{"formula": "B1 magnesium oxide", "case": "scandium-gallium pair (Sc_Mg–Ga_Mg), charge -1, spin 1/2, about C2v symmetry, nucleus: O with 4 Mg at 1.89 to 2.14 Å and 1 Sc at 2.15 Å, 2.15 Å from the atom with the most spin, mean of 2 alike", "xc": "HSE06", "¹⁷O isotropic hyperfine coupling constant [MHz]": -2.84, "¹⁷O anisotropic hfi parameter (A∥ − a)/2 [MHz]": -3.16, "C_Q(¹⁷O) [MHz]": 1.98, "quadrupolar asymmetry parameter η_Q": 0.54, "spin-up minus spin-down electron count in the atom's Voronoi cell [electrons]": 0.032, "local p-channel spin population (PAW-sphere projection) [electrons]": 0.014}